Simulation summary

With detailed balance with unit sticking on optB88-vdW//rev-vdW-DF2, we obtain for I2/t-MoSi2(112) (Si-terminated) (remark: the same calculation in rev-vdW-DF2 missed its lab check on binding energies) a log10(kd/s⁻¹) for desorption at 200 °C of 2.2, a log10(kd/s⁻¹) for desorption at 300 °C of 4.5 and a log10(kd/s⁻¹) for desorption at 400 °C of 6.0.

Calculations on SiH2Br2 adsorbed on C49 TiSi2(021) with Si termination (a < c < b setting) with detailed balance with unit sticking on optB88-vdW//rev-vdW-DF2 (remark: the same calculation in rev-vdW-DF2 missed its lab check on binding energies; some starts fell apart, so it may be short-lived) yield a log10(kd/s⁻¹) for desorption at 200 °C of 11.7, a log10(kd/s⁻¹) for desorption at 300 °C of 12.4 and a log10(kd/s⁻¹) for desorption at 400 °C of 12.9.